DFT results

PET-MAD-S 1.6 (machine-learned potential) gives Pd₃Te₂Se₂ (space group Cm, no. 8) (remark: doubtful: it includes the strain energy of another functional's geometry) a mixing energy relative to Pd₃Te₄ and Pd₃Se₄ in the R3̄m structure of -1.651 meV per atom.